At the PBEsol level, NaAgIn2S4 in I-4 shows a stiffness matrix element C13 of 43.46 GPa, a stiffness matrix element C33 of 51.97 GPa, a stiffness matrix element C44 of 17.80 GPa, a Poisson's ratio from the Hill-averaged bulk and shear moduli of 0.383, a vL (polycrystal) of 3.986 km s⁻¹ and an aggregate shear-wave velocity VS of 1.734 km s⁻¹.
At the r²SCAN-L level, InAlAsSb in Pmm2 (at 1 GPa) shows a mean atomic volume of 28.3 Å^3/atom.
According to HSE06, tetragonal TiVNb₆ in P4/mmm, #123 (at the lattice parameters of TiVMo₆) has a density of states N(E) averaged over approximately EF ± 0.2 eV of 1.140 states/eV per atom.
According to HISS, rhombohedral MgCd₃S₂Se₂ in R3m, #160 (at 6 GPa) has a computed smallest direct gap of 2.370 eV.